First-principles data

1. hexagonal Zr<sub>3</sub>Co<sub>2</sub>Sn<sub>3</sub> intermetallic (P-62m): GGA-PBEsol electronic density of states near the Fermi level (within about 0.2 eV) 0.699 states/eV per atom
2. rhombohedral rubidium platinum arsenide (Rb<sub>4</sub>PtAs<sub>2</sub>) (R-3m), P = 3 GPa: vdW-DF3-opt2 mean atomic volume 34.0 Å3/atom
3. orthorhombic YLu<sub>2</sub>Sc<sub>3</sub>Pd<sub>6</sub> intermetallic (Immm), +1% strain along [001], no Poisson relaxation: r²SCAN mean nearest-neighbour distance 2.897 Å, minimum first-shell coordination distance d<sub>min</sub> of Y 2.952 Å, largest Y–ligand distance in the first coordination shell 2.981 Å
4. monoclinic barium iron rhenium oxide (Ba<sub>4</sub>FeRe<sub>2</sub>O<sub>12</sub>) (C2/m): PBE+U calculated E<sub>g</sub> sampled on the k-grid (possibly larger than the full-zone gap, set to 0 when less than 0.1 eV) 1.01 eV
5. monoclinic Br1 Pd1 S1 (C2/m): r2SCAN+rVV10 (remark: doubtful) conduction-band effective mass 0.63 m0
6. triclinic C<sub>10</sub>H<sub>6</sub>Br<sub>2</sub>AuI<sub>4</sub>N<sub>2</sub> (P-1): rVV10 mean atomic volume 18.0 Å3/atom
7. Ni2Cu4Al9 (P-3m1), at 15 GPa: r²SCAN a 3.952 Å, c lattice constant 14.25 Å, calculated density 5.293 g cm⁻³, mean nearest-neighbour distance 2.349 Å, minimum first-shell coordination distance d<sub>min</sub> of Ni 2.333 Å, largest Ni–ligand distance in the first coordination shell 2.671 Å
8. Ca2ScSbO6 (P4/mmm): GGA-PBEsol calculated bandgap energy 1.57 eV
9. tetragonal strontium calcium sulfide (Sr<sub>4</sub>CaS<sub>5</sub>) (I4/mmm): PET-OMat-S (machine-learned potential) enthalpy of formation -2.14 eV per atom
10. hexagonal Ge1 Se1 (P6<sub>3</sub>/mmc): TM (remark: doubtful: it includes the strain energy of another functional's geometry) relative energy vs. the Pmma polymorph 51.86 meV/atom
11. tetragonal Hf<sub>4</sub>MnFe<sub>3</sub> intermetallic (P4/mmm): LDA (remark: doubtful: it includes the strain energy of another functional's geometry) enthalpy of formation -0.33 eV per atom
12. tetragonal CoPtNi<sub>2</sub>Ag<sub>4</sub> intermetallic (I4mm): PBEsol+SOC electronic density of states near the Fermi level (within about 0.2 eV) 1.269 states/eV per atom, largest atomic spin magnetic moment 1.811 μ_B, highest atom-resolved orbital moment m<sub>L</sub> in absolute value 0.136 μ_B